Computed values

Q: What does DFT-HSE06 give for monoclinic MgZn3W4O16 (space group #5)?
A: The mixing energy relative to ZnWO4 and MgWO4 in the P2/c structure is -0.202 meV atom⁻¹.